| Formula | Symmetry | System | Functional | Remark | Result |
|---|---|---|---|---|---|
| NbMnIrAl | F4̄3m | - | DFT-PBEsol | - | Poisson's ratio (Voigt–Reuss–Hill average) 0.295; polycrystalline longitudinal sound velocity 6.035 km s⁻¹; transverse wave speed cT in a polycrystalline solid 3.254 km s⁻¹; θD from the mean sound velocity 449.9 K |
| Rb₂CdPbTe₄ | I4̄2m | - | DFT-r2SCAN | - | calculated min. direct gap 0.627 eV |
| C₃H₉ClSi | P2₁/m | +3% isotropic strain within the (100) plane | r2SCAN+D3(BJ) | - | average electron effective mass 0.54 m0 |
| Sc4As2Se3 | C2/m | - | DFT (LDA) | doubtful: the gap is so narrow that the bands may be crossed or inverted | calculated band gap 0.11 eV |
| TaVSi₂As₂ | P4mm | +1.2% isotropic strain within the (110) plane | DFT-r2SCAN | - | lattice constant a 3.460 angstrom; lattice constant c 7.761 angstrom; mass per unit volume 7.829 g/cm^3; average nearest-neighbour interatomic distance 2.558 angstrom; distance from vanadium to the closest atom in its first coordination shell 2.561 angstrom; largest V–ligand distance in the first coordination shell 2.743 angstrom |
| Zr₃AlN | Cmcm | +1.6% isotropic strain within the (010) plane | DFT-HSE06 | - | calculated band gap 0.00 eV |
| Rb2CuCl3 | I4/mmm | - | DFT (LDA) | - | calculated band gap 1.28 eV |
| SrClI | C2/m | at the lattice parameters of CaClI | DSH | - | calculated band gap 6.26 eV |
| Zr₂Si (dizirconium silicide) | I4/mcm | -2.4% axial strain in the [110] direction | rVV10 | - | density of electronic states g(E) within roughly 0.2 eV on either side of the Fermi level 0.569 states/eV per atom |
| double perovskite strontium aluminum tantalate | - | +2% axial strain in the [110] direction | TPSSh | - | absorption edge at α = 10 μm⁻¹ 5.285 eV; 589 nm reflectivity 11.91 %; refractive index at 589 nm 2.054; extinction coefficient at 589 nm 0.000; refractive index at 193 nm 1.786; extinction coefficient at 193 nm 1.298 |
| Co6N | P-31m | no spin | MGGAC | - | density of electronic states g(E) within roughly 0.2 eV on either side of the Fermi level 2.129 states/eV per atom |
| Ga₄AlN₂As₃ | R3m | - | SevenNet-l3i5 (machine-learned potential) | without LO-TO splitting | highest phonon wavenumber at q = 0 (without LO–TO splitting) 506 cm^-1 |
| Mo₂GaC | P6̄m2 | - | DFT-HSE06 | - | Fermi-surface average of vF 5.748 10⁵ m/s |
| C₁₀H₂₄P₂O₄ | C2/m | - | r2SCAN+D3(BJ) | - | calculated band gap 3.71 eV |
| Fe2S3 | R-3 | - | BEEF-vdW | - | magnetic moment per atom 0.41 μ_B/atom |
| CaLaIrNi | Amm2 | - | PET-OMat-S (machine-learned potential) | - | cell volume per atom 23.2 Å3/atom |